With DFT (r2SCAN), we obtain for the (112̄2) Pt₃Zr₅ surface (P6₃/mcm, hexagonal) a surface energy γ of 1.7 J m⁻². Calculations on Co3In7 (Im-3m) with DFT (r2SCAN) yield a maximum local magnetic moment of 1.45 Bohr magnetons, a magnetization of 0.00 T, an absolute value of the spin polarization at EF of 0.00 % and an energy gain of the FM state over the most stable alternative spin configuration of -53 meV per magnetic atom.